Calculations on P substituting for Se (site 2 of 2) in Ge3Se2Te [P3m1] (1 in 8) with r2SCAN+rVV10 yield an a of 3.940 angstrom, a c of 10.63 angstrom, an avg. dopant–NN distance (3 neighbors) of 2.482 angstrom and a relative change in volume per atom of -2.455 %.
Calculations on MgCu2Zn4 [I4/mmm] with r²SCAN yield an a of 6.364 angstrom and a c of 4.908 angstrom.
Calculations on ordered Mg0.2Zn0.8 [No. 12] with r²SCAN yield an a of 8.736 angstrom, a lattice parameter b of 4.047 angstrom and a c of 6.177 angstrom.
Calculations on Sr4GeTeI2 [P2/m] with r²SCAN yield an a of 8.304 angstrom, a lattice parameter b of 4.744 angstrom and a c of 8.370 angstrom.
With HSE, we obtain for ordered SrS0.25Te0.75 [No. 65] an a of 9.264 angstrom, a lattice parameter b of 13.08 angstrom, a c of 4.617 angstrom, a calculated density of 4.545 g/cm³, a mean NN distance of 3.215 angstrom and a mean bond length at the Te site for 6-fold coordination of 3.306 angstrom.
Calculations on a rubidium atom occupying a potassium lattice site in K2SrCd2O4 [No. 12] (sublattice concentration 1/6) with r²SCAN yield an a of 12.68 angstrom, a lattice parameter b of 3.743 angstrom, a c of 9.053 angstrom, an avg. dopant–NN distance (5 neighbors) of 2.837 angstrom and a relative change in volume per atom of 1.226 %.
With GGA-PBEsol, we obtain for Fe3Al2 [No. 43] an a of 8.559 angstrom, a lattice parameter b of 12.26 angstrom, a c of 4.605 angstrom, a calculated density of 6.089 g/cm³, a mean NN distance of 2.438 angstrom and a smallest interatomic separation of 2.423 angstrom.
Calculations on a molybdenum atom occupying a tin lattice site (3-fold site) in tritin tetroxide (Sn3O4) [No. 14] (sublattice concentration 1/12) with r2SCAN+rVV10 yield an a of 7.760 angstrom, a lattice parameter b of 4.729 angstrom, a c of 5.816 angstrom, an avg. dopant–NN distance (3 neighbors) of 1.975 angstrom and a relative change in volume per atom of -5.738 %.
Calculations on Hf4Ti2CN5 [No. 156] with r²SCAN yield an a of 3.162 angstrom and a c of 15.36 angstrom.
Calculations on a zinc atom occupying a gold lattice site in YAu2 [No. 139] (sublattice concentration 1/18) with r²SCAN yield an a of 3.720 angstrom, a c of 9.022 angstrom, an avg. dopant–NN distance (10 neighbors) of 2.996 angstrom and a relative change in volume per atom of -0.211 %.
With r²SCAN, we obtain for ScPt2Zn [No. 139] an a of 4.103 angstrom and a c of 7.429 angstrom.
With r2SCAN+rVV10, we obtain for ordered Sn0.5Ge0.5Se0.625Te0.375 [No. 6] an a of 9.228 angstrom, a lattice parameter b of 4.094 angstrom, a c of 11.64 angstrom, a calculated density of 5.827 g/cm³, a mean NN distance of 2.662 angstrom and a cell angle beta (conventional cell) of 90.70 degrees.
With r²SCAN, we obtain for PdAgTl2Cl6 [No. 225] an a of 10.01 angstrom.
Calculations on a silicon atom occupying a carbon lattice site in β-cadmium oxalate (8.33% Si doping) with HSE yield an a of 6.090 angstrom, a lattice parameter b of 5.332 angstrom, a c of 6.549 angstrom, an avg. dopant–NN distance (2 neighbors) of 1.577 angstrom and a relative change in volume per atom of 1.444 %.
Calculations on KReF6 [No. 166] with r²SCAN yield an a of 7.521 angstrom, a c of 7.354 angstrom, a calculated density of 4.692 g/cm³, a mean NN distance of 2.016 angstrom and a mean bond length at the Re site for 6-fold coordination of 1.904 angstrom.
With r²SCAN, we obtain for a palladium atom occupying a gold lattice site in Y2Au [No. 62] (sublattice concentration 1/8) an a of 7.147 angstrom, a lattice parameter b of 4.964 angstrom, a c of 8.904 angstrom, an avg. dopant–NN distance (7 neighbors) of 2.991 angstrom and a relative change in volume per atom of -0.413 %.
With GGA-PBEsol, we obtain for Ni7Zn3 [No. 12] an a of 12.72 angstrom, a lattice parameter b of 3.584 angstrom, a c of 4.969 angstrom, a calculated density of 9.163 g/cm³, a mean NN distance of 2.454 angstrom and a cell angle beta (conventional cell) of 103.8 degrees.
Calculations on a molybdenum atom occupying a manganese lattice site in Y2MnPt3Si4 [No. 115] (sublattice concentration 1/4) with r²SCAN yield an a of 4.113 angstrom, a c of 10.14 angstrom, an avg. dopant–NN distance (4 neighbors) of 2.448 angstrom and a relative change in volume per atom of 3.031 %.
With r²SCAN, we obtain for an antimony atom occupying a germanium lattice site in ordered Sn0.25Ge0.5Si0.25O2 [No. 10] (sublattice concentration 1/8) an a of 4.446 angstrom, a lattice parameter b of 2.943 angstrom, a c of 9.030 angstrom, an avg. dopant–NN distance (6 neighbors) of 2.003 angstrom and a relative change in volume per atom of 2.836 %.
Calculations on a bismuth atom occupying a titanium lattice site in Ti6O [No. 12] (sublattice concentration 1/24) with r²SCAN yield an a of 5.050 angstrom, a lattice parameter b of 9.052 angstrom, a c of 4.761 angstrom, a mean distance between the dopant and the closest atom of 2.633 angstrom and a relative change in volume per atom of 2.045 %.
With GGA-PBEsol, we obtain for a copper atom occupying a nickel lattice site (site 1 of 3) in Fe3CoPtNi3 [No. 69] (16.7% Cu doping) an a of 7.092 angstrom, a lattice parameter b of 7.200 angstrom, a c of 14.38 angstrom, an avg. dopant–NN distance (12 neighbors) of 2.539 angstrom and a relative change in volume per atom of 0.759 %.
Calculations on a palladium atom occupying a bismuth lattice site (site 2 of 2) in SrBi2O4 [No. 12] (12.5% Pd doping) with r2SCAN+rVV10 yield an a of 18.88 angstrom, a lattice parameter b of 4.271 angstrom, a c of 5.910 angstrom, an avg. dopant–NN distance (4 neighbors) of 1.987 angstrom and a relative change in volume per atom of -4.234 %.
Calculations on a lutetium atom occupying an yttrium lattice site (5-fold site) in Y5Ir3 [No. 9] (sublattice concentration 1/20) with r²SCAN yield an a of 12.67 angstrom, a lattice parameter b of 10.99 angstrom, a c of 6.259 angstrom, an avg. dopant–NN distance (5 neighbors) of 2.948 angstrom and a relative change in volume per atom of -0.388 %.
Calculations on a phosphorus atom occupying a selenium lattice site in NaAlSe2 [No. 122] (sublattice concentration 1/16) with HSE yield an a of 6.569 angstrom, a c of 9.810 angstrom, an avg. dopant–NN distance (2 neighbors) of 2.353 angstrom and a relative change in volume per atom of 0.044 %.